{"formula": "Mg6SSe2Te3", "sg": "Pm, monoclinic", "xc": "MACE-MPA-0 (machine-learned potential)", "elastic Debye temperature [K]": 234.3}
{"formula": "W3Te4S2", "sg": "P1", "xc": "hybrid DFT (HSE06)", "remark": "doubtful: it includes the strain energy of another functional's geometry", "energy of mixing from WS2 and WTe2 in the R3m structure [meV/atom]": 15.05}
{"formula": "Mg3Au2Ag", "sg": "P4/mmm", "xc": "DFT (PBEsol)", "elastic constant C33 [GPa]": 103.0, "elastic constant C44 [GPa]": 58.13, "Drude plasma energy (mean over directions) [eV]": 8.000, "Drude plasma energy (in the basal plane) [eV]": 8.113, "Drude plasma energy (along c) [eV]": 7.769, "resistivity times mean free path, ρλ (mean over directions) [10⁻¹⁶ Ω m²]": 9.772}
{"formula": "L21 TiFe2Si", "xc": "DFT (r2SCAN)", "lowest optical phonon at the zone centre (negative if imaginary) [cm⁻¹]": 313.6}
{"formula": "TiMn2O6", "sg": "P-31m, trigonal", "xc": "PBEsol+U", "remark": "not the ground state", "net moment [μB/atom]": 0.67}
{"formula": "CsYIn2I4Br2", "sg": "P1, triclinic", "case": "+2% [001] uniaxial strain", "xc": "hybrid DFT (HSE06)", "computed band gap [eV]": 2.97}
{"formula": "In4AlP4Sb", "sg": "Imm2, orthorhombic", "xc": "hybrid DFT (HSE06)", "computed band gap [eV]": 0.96}
{"formula": "B1 CdSe", "lab value": "CdSe (wurtzite, P63mc): zone-centre TO phonon 171 cm⁻¹ (A1, Raman spectroscopy)", "xc": "DFT-LDA", "remark": "without LO-TO splitting", "top optical phonon [cm-1]": 108}
{"formula": "SrCa3Ge4", "sg": "Cm, monoclinic", "xc": "DFT (r2SCAN)", "remark": "without LO-TO splitting", "top optical phonon [cm-1]": 213}
{"formula": "PtPdCo2Ni2", "sg": "Imm2, orthorhombic", "xc": "WC", "density of states within about 0.4 eV of the Fermi level [states/eV per atom]": 1.424, "spin polarisation near the Fermi level [%]": -71.51, "largest spin moment on one atom [μB]": 1.885}
{"formula": "ZrV5Ga2N2", "sg": "Amm2, orthorhombic", "xc": "hybrid DFT (HSE06)", "volume [Å³/atom]": 12.4}
{"formula": "Al2NP", "sg": "Pmc21", "xc": "ωB97X", "computed band gap [eV]": 6.28}